DFT results

DFT-PBE run on InLi (No. 221), on the lattice of RhIn finished: mean NN distance = 2.805 Å, avg. NN distance at the Li site (8 neighbors) = 2.805 Å
revPBE run on GeSi2C2Sn (P3m1) (remark: doubtful: it includes the strain energy of another functional's geometry) finished: enthalpy of formation = 0.12 eV atom⁻¹
PBE+D3(BJ) run on Ge3N8Si3 (No. 6) finished: calculated band gap = 3.30 eV
DFT (LDA) run on TiF (P63/mmc), at 10 GPa finished: ρ_calc = 5.596 g cm⁻³, mean NN distance = 2.250 Å, shortest interatomic distance involving Ti = 2.250 Å